At the r²SCAN level, tetragonal B1 Bi2 Sc4 (I4/mmm) shows a Sc–B nearest-neighbor distance of 2.30 Å and a Sc–Bi nearest-neighbor distance of 3.04 Å.

At the r²SCAN level, cubic Ag1 O1 Sc3 (Pm-3m) shows a L* of 77, a color coordinate a* of -13, a b* (CIELAB color) of 8 and a CIELAB chroma C* of 16.

At the r²SCAN+rVV10 level, tetragonal Be1 La2 Sb4 (P-4m2) shows an average Bader charge of La of 1.50 e, an average Bader charge of Be of 1.31 e and an average Bader charge of Sb of -1.08 e.

At the r²SCAN level, tetragonal Ga3 La2 Rh4 Zn1 (P-4m2) shows a per-atom electron population of the occupied Zn(3d) states of 9.9, an occupied Zn 3d band center relative to the Fermi level of -7.26 eV, a per-atom electron population of the occupied Ga(4s) states of 1.2, an occupied Ga 4s band center relative to the Fermi level of -6.85 eV, a per-atom electron population of the occupied Ga(4p) states of 2.1 and an occupied Ga 4p band center relative to the Fermi level of -2.83 eV.

According to r²SCAN, trigonal Ba1 Ca6 Sr10 (P-31m) has a PDOS(E_F) of barium 5d orbitals per eV per atom of Ba of 1.26, a PDOS(E_F) of strontium 4d orbitals per eV per atom of Sr of 0.74 and a PDOS(E_F) of calcium 3d orbitals per eV per atom of Ca of 0.51.

At the r²SCAN level, hexagonal Bi1 N2 S1 Ti4 (P-6m2) shows a volume per atom of 13.7 Å^3/atom.

According to r²SCAN, cubic Ag4 In1 Sc1 (F-43m) has an optical reflectivity R at 450 nm of 67 %, an optical reflectivity R at 550 nm of 68 %, an optical reflectivity R at 633 nm of 71 % and an optical reflectivity R at 650 nm of 72 %.

According to r²SCAN + spin-orbit coupling, monoclinic C18H16N6 (P21/c) has a bandgap (r2SCAN, SOC included) of 3.29 eV.

At the r²SCAN shifted to the HSE06 gap level, monoclinic O9 Pr2 W2 (P21/c) (remark: 4f levels left out) shows an absorption threshold for vertical transitions at α = 1 μm⁻¹ of 4.79 eV, a computed absorption edge offset above E_g of 0.00 eV, an absorption threshold for vertical transitions at α = 10 μm⁻¹ of 4.83 eV, an optical absorption coefficient for vertical transitions at a wavelength of 589 nm of 0.00 per μm and a photovoltaic efficiency limit of a 0.5 μm film from direct optical transitions of 0.0 %.

At the r²SCAN level, tetragonal Ba1 Ga2 In2 (I4/mmm) shows a V_zz at the Ba nucleus of 2.38 ×10²¹ V/m², a Ba quadrupolar asymmetry parameter η_Q of 0.00, a magnitude of e²qQ/h at the Ba site of 13.6 MHz, a maximum barium nuclear quadrupole resonance (NQR) frequency of 6.79 MHz, a V_zz at the Ga nucleus of -5.37 ×10²¹ V/m² and a Ga quadrupolar asymmetry parameter η_Q of 0.00.

According to r²SCAN, monoclinic B1 Bi1 O9 Se3 (P21/c) has a density of states effective mass for electrons of 2.6 m0, an effective density of states for electrons at room temperature of 1e+20 per cm³, an energy difference between the first and second conduction bands of 0.00 eV, a hole effective mass of 2.4 m0, a hole DOS mass m_dh of 2.8 m0 and a N_v at room temperature of 1.2e+20 per cm³.

According to r²SCAN shifted to the HSE06 gap, SrCd3O4 (Cmmm) has a computed absorption edge offset above E_g of 0.78 eV, an absorption threshold for vertical transitions at α = 10 μm⁻¹ of 3.28 eV, an optical absorption coefficient for vertical transitions at a wavelength of 589 nm of 0.48 per μm and a photovoltaic efficiency limit of a 0.5 μm film from direct optical transitions of 11.4 %.